First-principles data

Sr2EuSe3 (P-3m1)
functional: r²SCAN+rVV10
Sr-site Vzz: -0.25 ×10²¹ V/m²
asymmetry parameter of the electric field gradient at Sr: 0.00
abs(CQ) for Sr: 1.82 MHz
max. NQR freq. (Sr): 0.303 MHz
Eu-site Vzz: 0.79 ×10²¹ V/m²
asymmetry parameter of the electric field gradient at Eu: 0.00

SrPd4Si (Pmma)
functional: DFT-r2SCAN
average interband ε₂ between 800 and 2500 nm: 35

ScTiCuGa (F-43m)
functional: DFT-r2SCAN
ε2 at 3 eV excluding the intraband (Drude) term: 12
ε2 at 5 eV excluding the intraband (Drude) term: 8.4

NbAuZn2 (P4/mmm)
functional: DFT-r2SCAN
bulk elastic modulus: 147 GPa

SrAuSb (P63/mmc)
functional: r²SCAN+rVV10
second-order elastic constant C11: 139 GPa
second-order elastic constant C12: 62.2 GPa
second-order elastic constant C13: 24.1 GPa
second-order elastic constant C33: 67.2 GPa
second-order elastic constant C44: 26.6 GPa

Fr3MnO4 (Imm2)
functional: r²SCAN+U+rVV10
avg. Bader vol. (Fr): 38.0 Å^3
avg. Bader vol. (Mn): 7.9 Å^3
avg. Bader vol. (O): 17.7 Å^3

Ca4Mg4O(PO4)4F3 (C2)
functional: DFT-r2SCAN
volume: 11 Å³/atom

Th(SO4)(OH)2 (Pnma)
functional: DFT-r2SCAN
electron effective mass along b: 28 mₑ
electron effective mass along the a axis: 30 mₑ

Co2CuGa3 (P4/mmm)
functional: DFT-r2SCAN
L* value: 75
colour parameter a*: 0.00
b* value: 6
chroma (C*ab): 6

KPtF6 (R-3)
functional: DFT-r2SCAN
ε2 at 0.5 eV excluding the intraband (Drude) term: 0.35
ε2 at 0.75 eV excluding the intraband (Drude) term: 0.00
ε2 at 1 eV excluding the intraband (Drude) term: 0.00
ε2 at 1.25 eV excluding the intraband (Drude) term: 0.00
ε2 at 1.5 eV excluding the intraband (Drude) term: 0.00
ε2 at 2 eV excluding the intraband (Drude) term: 0.89

Li2TlAlO4 (I-42m)
functional: DFT-r2SCAN
avg. Bader vol. (Li): 3.0 Å^3
avg. Bader vol. (Tl): 18.5 Å^3
avg. Bader vol. (Al): 3.6 Å^3
avg. Bader vol. (O): 16.0 Å^3

CaGa2Sb2 (P63/mmc), 121Sb Mössbauer spectrum
functional: r²SCAN+rVV10
isomer shift at Sb nuclei (InSb standard): 1.11 mm/s
nuclear quadrupole coupling constant of antimony: 4.53 mm/s
Sb-site Vzz: -10.3 ×10²¹ V/m²
asymmetry parameter of the electric field gradient at Sb: 0.00